* clean (110) face of GaAs, reaction PH3(g) → PH2* + H* (dissociative adsorption; PH2 goes to the Ga atom and H to the As atom) at two top atoms that face each other across a trough (bare Ga and bare As), periodic surface cell, 1.35 nm²: transition-state theory on RPBE//r²SCAN+rVV10 (remark: r2SCAN+rVV10 missed its lab check on barriers) lg(r/s⁻¹) per free surface site, gas → TS, 1 Torr, 400 °C -1.4, lg(r/s⁻¹) per free surface site, gas → TS, 1 Torr, 550 °C -0.7, lg(r/s⁻¹) per free surface site, gas → TS, 1 Torr, 700 °C -0.2